Calculated properties

monoclinic HfO2, interstitial cobalt (Co_i), M_tot = 1 μ_B at q = -2, M_tot = 0 μ_B at q = -3 / DD-r²SCAN (remark: one charge is never the lowest (negative U); may be a broken-symmetry spin state) / mass-weighted atomic displacement between the relaxed -2 and -3 charge states 2.90 amu^½ Å / largest atomic displacement between the -2 and -3 charge states 0.15 angstrom